Calculated properties

Within DFT (PBEsol), a free-standing 0.79 nm thick (0001) film of Co (P63/mmc) (4 atomic layers) (remark: this method missed its lab check on elements' work functions) is found to have a work function of 5.07 eV.
Within RPBE//rev-vdW-DF2, AlH2 adsorbed on Ir(111) (remark: the same calculation in rev-vdW-DF2 missed its lab check; a bond is so stretched that an adsorbate may be little more than its pieces) is found to have a formation energy (against Al(s) and H2(g)) of -1.89 eV.
a stack of HfO2 on In-terminated InP(001) (interface 1, the upper cation-terminated (001) face of InP against HfO2) was studied in hybrid DFT (HSE06) (remark: one small model of the interface; this method missed its lab check), where its valence band offset (VBM of InP less that of amorphous HfO2) equals 1.77 eV and its conduction band offset (CBM of amorphous HfO2 less that of InP) equals 2.47 eV.
Within rev-vdW-DF2, the band of the O-H stretch of OH bonded to Si (2 modes per cell) at the reacting site before the step O-H* + InMe3 → O-InMe2* + CH4 on low-cristobalite SiO₂(101) (single-silanol coverage: 4.9 nm⁻²) (1.6 nm² per periodic cell) is found to have a mean length of the stretching bonds of 0.976 Å.